Calculated properties

harmonic transition-state theory on rev-vdW-DF2 gives the reaction CH3* + O* → CH2* + OH* on W(110) (remark: this method missed its lab check on barriers) a 200 °C forward rate constant per site at unit coverages, log10(k/s⁻¹) of -0.7, a 300 °C forward rate constant per site at unit coverages, log10(k/s⁻¹) of 1.7, a 400 °C forward rate constant per site at unit coverages, log10(k/s⁻¹) of 3.4 and a log10 of the reverse rate coefficient in s⁻¹ per surface site at 300 °C, for unit coverages of the reacting species of 8.9.
RPBE//r2SCAN+rVV10 gives the reaction 1/2 N2(g) → N(surface) on N-covered NiAl(110) at a coverage of 13.0 N atoms/nm², starting from the clean surface (0.92 nm^2 surface supercell) (remark: r2SCAN+rVV10 missed its lab check; a rebuilt layer, which a real surface needn't reach) a ΔE_r averaged over coverage from 0 to this value of -0.04 eV and a mean ΔE_rxn from 8.7 nm⁻² up to this coverage of -0.43 eV.
rev-vdW-DF2 with HSE06 band edges gives substitutional Te on the Sb site (Te_Sb) in AlSb (chemical potentials referenced to the elemental phases) (remark: not checked against measurements) a formation energy ΔE_f with the Fermi level at the center of the bandgap of 0.00 eV and a defect charge state q (E_F at midgap) of 1 e.
PBE0-D3(BJ)//ωB97X-D3(BJ) predicts that the dissociative attachment process e + MoF3(NH2) → F⁻ + MoF2(NH2) in the gas phase (remark: not checked against measurements) has a thermochemical onset at 0 K of 1.27 eV.
HISS predicts that interstitial H in amorphous In2O3 (mean over samples) (remark: a learned potential made the glass; the activation energy is too high, to judge by measurements) has a long-range migration enthalpy E_m from the ground-state site, q = +1 of 1.43 eV.
r2SCAN+rVV10 on r2SCAN geometries gives the recoil ejection of Cl from the surface of Cu(100), with half a layer of Cl in fourfold hollows (c(2×2)) (1.01 nm² slab at 0 K, outermost Cl launched along the outward normal, 4 bonds to substrate Cu) (remark: the same calculation in r2SCAN missed its lab check on differences between elements' cohesive energies) an unrelaxed removal energy of neutral Cl (all atoms fixed) of 3.64 eV.
rev-vdW-DF2 gives scission of surface-bound B2 to 2 surface-bound B atoms on the Ni/Si termination of NiSi(111) (remark: this method missed its lab check; the saddle has no imaginary mode on a rigid slab; the barrier may be too low, as DFT didn't follow the whole path) an activation barrier relative to the adsorbed reactant of 0.49 eV.
r2SCAN+rVV10 predicts that originally bare AlN(10-10) in which 3.2 N per nm² were replaced by 3 F apiece (0.93 nm^2 surface supercell) has a ⟨q_Bader⟩ before modification, surface Al sites taking up 1 added F of 2.47 e, a Q_Bader (mean, after modification) of surface Al bonded to 1 added F of 2.53 e, an average initial length of the Al–N back bonds left unbroken by the modification, for surface Al atoms that bond to 1 added F of 1.861 Å and a mean bond distance from surface Al carrying 1 added F to its back-bonded N neighbours, intact bonds, after modification of 1.891 Å.
r2SCAN ΔSCF on r2SCAN+rVV10 geometries gives a surface Ru atom (bonded to 6 Al and 4 Ru, and to Ga of the adsorbate; level with the adsorbate-free surface's top heavy atom; one of 2 alike) beside reacted GaEt3 (split into C2H5Ga (on Al and Ru) and 2 × C2H5 (on Ru)) on bare RuAl(110) (coverage 1.00 per nm²) (remark: its lab check passed, but had no case like this; other products may be lower) a Ru 3d5/2 binding energy shift relative to the substrate peak of 0.01 eV, an initial-state contribution to the Ru 3d5/2 core-level shift relative to the substrate peak of 0.06 eV and a relaxation contribution to the Ru 3d5/2 chemical shift with respect to the substrate peak of -0.05 eV.
rev-vdW-DF2 predicts that AlH(CH3)2F adsorbed on Al/Ir-terminated IrAl(110) (remark: a bond is so stretched that an adsorbate may be little more than its pieces; some starts fell apart, so it may be short-lived) has a shortest adsorbate-to-substrate Al–Ir bond distance of 2.55 Å, a nearest-neighbour distance from adsorbate Al to surface Al of 2.79 Å, a shortest adsorbate-to-substrate C–Ir bond distance of 2.25 Å, a shortest adsorbate-to-substrate F–Al bond distance of 1.91 Å, a shortest adsorbate-to-substrate H–Ir bond distance of 1.64 Å and a maximum Al-C bond length within the adsorbate of 2.33 Å.
DFT-r2SCAN gives P_Cu at the (101)[010] symmetric tilt grain boundary in θ-CuAl2 (Γ = 1/0.92 atoms/nm²) (remark: not checked against measurements; a lower structure of the clean boundary exists; the solute relaxes over 1 Å off that site) an impurity segregation energy at the most favourable site with respect to a substitutional lattice site in bulk CuAl2 (negative = exothermic) of -0.01 eV.
harmonic transition-state theory on RPBE//rev-vdW-DF2 predicts that the reaction PtF* + H* → Pt* + HF* on Si-terminated PtSi(011) (axes b < a < c) has a 200 °C forward rate constant per site at unit coverages, log10(k/s⁻¹) of -4.3, a 300 °C forward rate constant per site at unit coverages, log10(k/s⁻¹) of -1.4, a 400 °C forward rate constant per site at unit coverages, log10(k/s⁻¹) of 0.6 and a log10 of the reverse rate coefficient in s⁻¹ per surface site at 300 °C, for unit coverages of the reacting species of 5.8.
r2SCAN ΔSCF on HSE06 geometries predicts that a Si atom (bonded to 4 O at 1.59 to 1.77 Å; 1.8 Å from the defect's centre; 4.2 Å into the amorphous Si4O5N2 from the interface) at an N vacancy (charge +1; 3.0 Å into the amorphous Si4O5N2 from the interface) in a stack of Si4O5N2/Si(001) (remark: atoms' shifts narrowly missed their lab check; one small model of the interface; atoms move off their sites; the frozen core made Si's shifts 12% too large in test molecules) has a Si 2p chemical shift relative to the same atom in the absence of the defect of 1.67 eV.
transition-state theory on HSE06-D3(BJ)//r2SCAN+rVV10 gives the reaction O-TiCl3* + H2O → O-TiCl2(OH)* + HCl (co-reactant's ligand exchange; following O-H* + TiCl4 → O-TiCl3* + HCl; the grafted Ti is bonded to one O and one OH of the surface) on OH-terminated amorphous InGaZnO4 (6.9 OH/nm²) (periodic surface cell, 1.16 nm²) (remark: r2SCAN+rVV10 missed its lab check on barriers; one patch of a glass that a learned potential made; the products lie above the transition state) a log₁₀ of the first-order rate constant for reaction from the adsorbed state, in s⁻¹, at 300 °C of 7.6 and a log₁₀ of the first-order rate constant for reaction from the adsorbed state, in s⁻¹, at 400 °C of 8.4.
transition-state theory on optB88-vdW//r2SCAN+rVV10 gives HfCl4 adsorbed on a full inhibitor layer of tris(dimethylamino)(methyl)silane (bound by SiMe(NMe2)3 + H* → SiC5H15N2* + C2H7N; 1.4 per nm²), less one molecule per cell, on a-SiO2 with a surface OH coverage of 4.1 per nm² (lateral cell area 1.45 nm², under 10 Pa of gas) (remark: not checked against measurements; one patch of a glass that a learned potential made; the slab has a lower form; with estimated vibrations) a log₁₀ of the equilibrium fractional surface coverage of the undissociated molecule at 250 °C, reactions excluded of -0.2.
PBEsol + Boltzmann transport with a constant mean free path predicts that Rh3Se8 [No. 148] (cell and coordinates from the r²SCAN meta-GGA) (remark: the same calculation in r2SCAN missed its lab check; so anisotropic that a polycrystal's value can lie far from the mean) has a Hall carrier concentration n_H at 295 K (from the magnitude of the mean R_H) of 0.413 ×10²² cm⁻³ and a Hall mobility at 295 K divided by the mean free path in nm of 4.23 cm2/V·s.
r2SCAN on HSE06 geometries gives the O self-interstitial (O_i) in ZnO (charge +1, spin 1/2, about C1 symmetry, nucleus: Zn with 4 O at 1.97 to 1.98 Å, 2.92 Å from the atom with the most spin) a ⁶⁷Zn quadrupolar coupling constant C_Q of -2.07 MHz and an integrated spin magnetization in the atom's Voronoi volume of 0.001 electrons.
rev-vdW-DF2 predicts that Cl atom transfer from adsorbed SiCl2CH3 to the Si-terminated TaSi2(10-12) surface, leaving SiClCH3* has a breaking Si-Cl bond distance at the TS of 2.50 Å, an absolute value of the transition-state imaginary frequency, frozen slab of 54 1/cm, a q_ads(TS), net Bader charge of -0.68 e and a zero-point energy contribution to the forward activation barrier of -0.02 eV.
HSE06-D3(BJ)//r2SCAN+rVV10 gives the reaction butanal → butanal* (bound by its C and its O) on Cu2O(100) model of the Cu native oxide, with 5.6 bridging OH sites per nm² (simulation cell cross-section 1.43 nm²) (remark: r2SCAN+rVV10 missed its lab check on barriers) an energy barrier with respect to the adsorbed state of 1.05 eV and an apparent activation energy relative to the separated reactants of 0.30 eV.
RPBE//rev-vdW-DF2 gives the surface reaction SiH3N(CH3)2_ads → N(CH3)2_ads + SiH3_ads on tetragonal MoSi2(112), Si termination (remark: not checked against measurements) a reaction energy relative to isolated adsorbed species, without coadsorbate interactions of -0.90 eV.
r2SCAN+rVV10//rev-vdW-DF2 gives N2H4* + Cl* → NH2NH* + HCl* on Mo(110) predosed to 8.9 Cl per nm² (cell cross-section 1.12 nm^2) (remark: the same calculation in rev-vdW-DF2 missed its lab check on clean surfaces' barriers; the layer rearranges into a higher form than its reference, and a lower one may exist; the barrier may be too high, as the path starts above the reactants' lowest state) an E_TS − E_IS, with the reactants adsorbed separately as the initial state of 0.85 eV and a transition-state energy relative to the separately adsorbed products of 0.62 eV.
r2SCAN+rVV10 predicts that gold adatom on free-standing single-layer 1T-SnS2 (remark: not checked against measurements) has an E_f(q = 0), μ_Au = μ(fcc Au) of 1.83 eV.
DFT-PBEsol gives a (111) superlattice of perovskite SrTiO3 and CaTiO3 (2 and 2 cation planes in turn, stress-free, space group P1, pseudocubic axes a ≤ b ≤ c) (remark: not checked against measurements; functionals disagree on whether it's polar; omits the quantum motion that keeps real SrTiO3 non-polar) a polar displacement parallel to a averaged over titanium sites of 0.013 Å, a site-averaged Ti polar displacement δ_b of 0.031 Å and a mean Ti polar displacement along the c axis of 0.035 Å.
HSE06 (partly with r2SCAN force constants) + T-matrix and Boltzmann transport gives the Al interstitial (Al_i) in cubic diamond (C) (defect charge +2, spin moment 1 μ_B, 1×10²⁰ defects per cm³, phonon-electron scattering not included) (remark: the same calculation in r2SCAN missed its lab check on dopants that give free carriers; leaves out scattering by the defect's spin or reorientation; from a small supercell, whose images affect the defect strongly) a suppression of the phonon thermal conductivity at 300 K of 75 % and an added lattice thermal resistivity Δ(1/κ_L) at 300 K of 1.1 m K/kW.
PBE0-D3(BJ)//ωB97X-D3(BJ) predicts that the gas-phase dissociative ionization e⁻ + ScCl2(OMe) → ScCl2 + OCH3⁺ (rearranged) + 2 e⁻ (remark: not checked against measurements) has a thermochemical onset at 0 K of 12.34 eV.
transition-state theory on rev-vdW-DF2 on r2SCAN+rVV10 geometries predicts that one NH3 molecule in amorphous C96H54 (a-C:H, [H] = 36 at.%) (remark: not checked against measurements; the glass is a bond-switching model; may hold only below about 10^4 Pa; for the intact gas, which may also react with the glass; uncertain by an order of magnitude or more; a real film may be far more permeable) has a log10 permeability in mol/(m s Pa) at 25 °C (dilute-gas limit, median of 5 cells) of -44.6.
ωB97M(2)//PBE0-D3(BJ) predicts that gaseous Fe(OAc)3 has an energy of the quartet relative to the sextet of 57.3 kJ/mol and an energy of the doublet relative to the sextet of 9.1 kJ/mol.
DFT-PBEsol predicts that Os on Al's site paired with one Al vacancy in Os2Al3 [I4/mmm] (remark: the same calculation in r2SCAN missed its lab check on diffusion in compounds; its lowest form is Os vacancy plus 2 × Os on Al's site; a lower path may exist; uses lower magnetic states in which it wasn't relaxed) has a migration energy E_m (∥ c) of 3.10 eV, an activation enthalpy for diffusion parallel to c, ΔH_f + ΔH_m, at stoichiometry and 300 °C of 5.99 eV, a c-direction migration barrier E_m (reference: lowest metastable intermediate on the path) of 2.42 eV and a transition-state energy for migration along the c axis, referenced to the unreconstructed defect of 2.41 eV.
DFT-PBEsol gives W at the coincidence interface of Mo(110) with Ta-terminated WC-type TaN(0001) (one solute atom per 1.05 nm², matched at 15:14 surface cells, rotated by 0.4°, TaN strained by 1.4% and -0.7%) (remark: not checked against measurements; an idealized interface, with no sites tried inside the TaN) a solute binding energy at the most stable site relative to a substitutional site in bulk Mo, negative if bound of 0.00 eV.
rev-vdW-DF2 predicts that splitting of CCHCH2CCCHCHC* into co-products CCH2CHC* and CCHCHC* on the (0001) face of ruthenium (remark: this method missed its lab check; close to its periodic image, so may depend on the cell's size) has an activation barrier relative to the adsorbed reactant of 0.86 eV.
r2SCAN+rVV10 predicts that antipolar orthorhombic (Pbca) ZrO2 with Al on 3.12% of the cation sites and Ta on 3.12% of the cation sites (stress-free, one quasi-random Zr30AlTaO64 cell) has a mean net Bader charge of Al of 2.60 e, a mean net Bader charge of Zr of 2.69 e, a mean net Bader charge of Ta of 3.04 e and a mean net Bader charge of O of -1.35 e.
r2SCAN+rVV10 predicts that w-GaN:In with In at 50% of cation sites (zero pressure, one Ga24In24N48 SQS) (remark: this method missed its lab check) has an in-plane optical dielectric constant (perpendicular to c) of 6.67 and an ε∞ (E ∥ c) of 6.87.